Calculated properties

Crystal; Symmetry; Case; expt.; Theory; Remark; Result
Zn₄SnGeSi₂N₈; P1; -; -; PBE; -; V/N 11.6 Å^3/atom
Al2Cu; P-3m1; neutral Al vacancy, 27-atom cell, Cu-rich; -; SevenNet-0 (machine-learned potential); -; formation energy E_f 0.53 eV
AlBN2; -; (11-20) film, about 7 Å thick ({110} on the underlying cubic axes); -; LDA; -; IP 5.09 eV
Nd₂O₂Te; I4/mmm; (101)-oriented surface, t_film = 3.8 Å; -; PBEsol; -; "average nearest-neighbor distance 2.359 Å; film thickness (nucleus to nucleus) 2.021 Å; smallest interatomic separation 2.175 Å"
TiW2HfSi4; Pmm2; Ge substituting for Si (next to 2 Hf, 6 Si, 1 Ti and 3 W), 6.25% Ge; -; r²SCAN; doubtful: the cells may differ in a second way, such as a distortion that only some of them made, so their differences needn't come from the stated change; "unit cell dimension a 3.041 Å; length of lattice vector b 7.823 Å; unit-cell edge length c 5.248 Å; avg. dopant–NN distance (12 neighbors) 2.861 Å; relative variation of the volume per atom 0.483 %"
lanthanum thorium ruthenium boride (LaThRu₆B₄); P6/mmm; -; -; r²SCAN+SOC; -; "electronic density of states near the Fermi level (within about 0.4 eV) 0.647 states/eV per atom; E_mix (ref. ThRu₃B₂ and LaRu₃B₂, both P6/mmm) -0.068 meV/atom"
tantalum boride (Ta₃B₄); Immm; (010)-oriented surface, t_film = 8.2 Å; -; r²SCAN; doubtful: it includes the strain energy of another functional's geometry; surface energy 3.85 J m⁻²
ordered TiS₀.₅Se₁.₅; P3m1; tantalum atom occupying a titanium lattice site (next to 6 Se), 1/8 substitution; -; PBE+D3(BJ); -; ΔE_sub 0.65 eV
lutetium aluminum gallium boride (Lu₂AlGaB₈); Amm2; -; -; SevenNet-l3i5 (machine-learned potential); -; "speed of sound (shear waves, polycrystal) 3.706 km s⁻¹; Debye temperature from elastic constants 570.3 K"
manganese nickel telluride (Mn₃NiTe₄); P2/m; antimony atom occupying a tellurium lattice site (next to 5 Mn and 1 Ni), 12.5% Sb-doped; -; PBE; -; "electronic density of states near the Fermi level (within about 0.4 eV) 0.699 states/eV per atom; DOS spin polarization near EF -10.37 %; total magnetization of the cell 21.2 Bohr magnetons; largest atomic spin magnetic moment 3.760 Bohr magnetons"
niobium molybdenum boride (NbMoB₄); P6/mmm; tantalum atom occupying a niobium lattice site, 1/4 substitution; -; PBEsol; -; electronic density of states near the Fermi level (within about 0.4 eV) 0.380 states/eV per atom
MnPSe₃; R-3; nanosheet, 1 ML; -; LDA; not the ground state; net spin moment 0.90 μB per atom
Hg₆SSe₂Te₃; P3m1; neutral vacant selenium site (site 2 of 2), 36-atom host supercell; -; r²SCAN; doubtful; "total magnetization of the cell 0.222 Bohr magnetons; largest atomic spin magnetic moment 0.044 Bohr magnetons"
InAlSbBi; R3m; (11-20) surface, 4.6 Å film; -; SCAN; -; electron affinity χ 3.83 eV
α-cristobalite SiO₂; P4₁2₁2; (001)-oriented surface, t_film = 8.5 Å; bulk SiO2 (phase not stated): band gap = 8.6 eV (bulk); r²SCAN+rVV10; -; calculated Eg 4.33 eV
intermetallic Hf₂RuNi; Fm-3m; -; -; SevenNet-l3i5 (machine-learned potential); without LO-TO splitting; highest-frequency Γ mode without LO–TO splitting 115 1/cm
WMoS₂Se₂; P3m1; neutral sulfur-on-tungsten antisite, 24-atom host supercell; -; r²SCAN+rVV10; doubtful: the moment doesn't fit the electron count, so bands are partly filled on this k-mesh; "total magnetization of the cell 0.501 Bohr magnetons; largest atomic spin magnetic moment 0.089 Bohr magnetons"
monoclinic Ga2S3; Cc; (010) surface, 13.1 Å film; bulk Ga2S3 (Cc): band gap = 3.2 eV; PBE; -; calculated direct gap Eg,dir 1.725 eV
ordered Zr₀.₅Ti₀.₅Si; Pmn2₁; -; -; PET-OMat-S (machine-learned potential); -; "polycrystalline shear modulus in the Voigt-Reuss-Hill approximation 87.76 GPa; E_Hill 217.8 GPa"
ordered LiMg₀.₇₅Cd₀.₂₅; R-3m; -; -; r²SCAN; -; electronic density of states near the Fermi level (within about 0.4 eV) 0.351 states/eV per atom
lutetium scandium aluminum nitride (LuScAlN₃); Imm2; (010)-oriented surface, t_film = 9.0 Å; -; PBE; doubtful: it includes the strain energy of another functional's geometry; surface energy 0.92 J m⁻²
Pb₆S₅Se; P2/m; neutral vacant sulfur site (site 3 of 3), 24-atom supercell, referenced to the pure elements; -; r²SCAN; -; formation energy E_f 2.53 eV
CdO; Fm-3m; (001) surface, 7.1 Å film; CdO (Fm-3m): mean surface energy = 0.5 J/m² (rough surface enthalpy from heat of dissolution of powder, heat of solution calorimetry); RPBE; -; surface energy 0.54 J m⁻²
ordered Sn₀.₂₅Si₀.₇₅; P3m1; neutral silicon-on-tin antisite, supercell size: 36 atoms, chemical potential limit: Sn-rich; -; SevenNet-0 (machine-learned potential); -; formation energy E_f -0.65 eV